First-principles data

BiB₃S₄Cl (P1̄) / r2SCAN+rVV10 / magnetization M 0.00 μ_B/atom
K₂CdSiS₄ (C2) / HSEsol / atomic volume 27.2 Å3/atom
BaCu₂Zn₃ (Cmcm) / DFT (r2SCAN) / magnetization M 0.00 μ_B/atom
Cs3PO3Se (P21/m) / DFT (r2SCAN) / enthalpy of formation -2.08 eV/atom
KSc₂F₇ (Cmmm) / DFT (r2SCAN) / density 3.12 g/cm³ / energy relative to competing phases -25 meV/atom / cohesive energy (E_coh) 5.57 eV/atom
NaBaAsO₄ (P3m1) / DFT (r2SCAN) / magnetization M 0.00 μ_B/atom
ErTi₂B₆ (P6/mmm) / DFT (PBE) / enthalpy of formation -0.91 eV/atom
RbBi2IF6 (P-3m1) / r2SCAN+rVV10 / atomic volume 18.3 Å3/atom
Nd₂FeO₅ (C2) / r2SCAN+U (remark: 4f moments left out) / site magnetic moment (max.) 3.93 Bohr magnetons / spontaneous magnetization 0.00 T / energy by which FM order is favored over the best competing order -28 meV per magnetic atom
lithium monoboride (C2/m) / DFT (r2SCAN) / enthalpy of formation -0.03 eV/atom
Sr₃P₂N₃ (Cmce) / DFT (r2SCAN) / calculated band gap E_g 1.27 eV
SrCaCu (Pnma) / DFT (r2SCAN) / atomic volume 32.3 Å3/atom
Th₂Co₉Ni₈ (C2/m) / DFT (r2SCAN) / magnetization M 0.96 μ_B/atom
manganese(III) oxide (Immm) / DFT (r2SCAN) / density 4.95 g/cm³ / energy relative to competing phases 83 meV/atom / cohesive energy (E_coh) 4.98 eV/atom / density of states at the Fermi energy 0.24 per eV per atom [lab value: Mn2O3 (phase not stated): cohesive energy = 4.71 eV per atom (heats of formation); Mn2O3 (α, Ia-3): density = 4.89 g/cm³ (298 K)]
Co₃ZnH (R3m) / DFT (PBEsol) / site magnetic moment (max.) 1.54 Bohr magnetons / spontaneous magnetization 0.00 T / spin polarization ratio at the Fermi energy (absolute value) 0.0 % / energy by which FM order is favored over the best competing order -7 meV per magnetic atom
thallium(III) chloride (P6₃/m) / r2SCAN+rVV10 / enthalpy of formation -0.84 eV/atom [lab value: TlCl3 (C2/m): formation enthalpy = -315.1 kJ/mol (298.15 K)]
double perovskite Ca₂CrOsO₆ / r2SCAN+U / enthalpy of formation -2.48 eV/atom
PbGd₂Te₄ (P2/m) / r2SCAN+rVV10 / magnetization M 0.00 μ_B/atom
MnFeS₂ (P4̄2c) / DFT (r2SCAN) / site magnetic moment (max.) 4.08 Bohr magnetons / spontaneous magnetization 0.15 T / energy by which FM order is favored over the best competing order -278 meV per magnetic atom
BaMnCuAs₂ (Cccm) / DFT (r2SCAN) (remark: the magnetic order is undecided) / magnetization M 0.00 μ_B/atom
Er2Si2O7 (P21/c) / hybrid DFT (HSE06) / density 6.01 g/cm³ / energy relative to competing phases -19 meV/atom [lab value: density = 5.82 g/cm³ (type D (monoclinic), powder, 293 K, pycnometer)]
EuPd₂Si₂ (I4/mmm) / DFT (r2SCAN) / atomic volume 17.8 Å3/atom
La₃Rh₃CdPb₂ (Amm2) / DFT (r2SCAN) / enthalpy of formation -0.71 eV/atom
cubic gallium arsenide / the RPA on formation and cohesion (on PBEsol's orbitals) / energy of formation from the elements within the RPA -0.42 eV/atom / RPA atomization energy per atom 3.15 eV/atom [lab value: formation enthalpy = -17 kcal/mol (298 K), cohesive energy = 3.26 eV per atom (printed per chemical bond, four bonds per atom pair)]